Simulation summary

compound & symmetry & theory & result \\
\hline
Sc5Co2Sb & I4/mcm & r²SCAN & site moments (Co) 0.98 μB \\
Sr$_2$Ir$_4$InGe$_3$ & P-4m2, #115 & r²SCAN & quadrupole coupling size (In) 88.3 MHz; highest NQR line (In) 14.7 MHz \\
K3TlNp2Te6 & C2/m & r²SCAN+rVV10 & states at the Fermi level per eV per atom of its element (Tl 6s) 0.51; states at the Fermi level per eV per atom of its element (Tl 6p) 0.012; states at the Fermi level per eV per atom of its element (Np 6d) 0.13; states at the Fermi level per eV per atom of its element (Np 5f) 0.34; states at the Fermi level per eV per atom of its element (Te 5s) 0.005; states at the Fermi level per eV per atom of its element (Te 5p) 0.28 \\
Na$_5$ReN$_4$ & Pmmn, #59 & r²SCAN & hole mass (along c) 2.6 m_e; hole mass (along a) 2.7 m_e; hole mass (along b) 4.6 m_e \\
BaYMg2 & P4/mmm & r²SCAN & interband ε2 (0.5 eV) 56; interband ε2 (0.75 eV) 41; interband ε2 (1 eV) 25; interband ε2 (1.25 eV) 18; interband ε2 (1.5 eV) 15; interband ε2 (2 eV) 11 \\
Pu2CuSi2 & C2/m & r²SCAN & mean Bader charge (Pu) 1.10 e; mean Bader charge (Cu) -0.39 e; mean Bader charge (Si) -0.91 e \\
RbIrS2 & R3m & HSE & calculated band gap 2.32 eV \\
KPt$_5$Ge$_2$ & Immm, #71 & r²SCAN & electrons per atom (filled shells, K 3p) 6.0; band centre from the Fermi level (filled shells, K 3p) -13.96 eV; electrons per atom (filled shells, Pt 5d) 9.0; band centre from the Fermi level (filled shells, Pt 5d) -3.41 eV; electrons per atom (filled shells, Ge 4s) 1.5; band centre from the Fermi level (filled shells, Ge 4s) -9.57 eV \\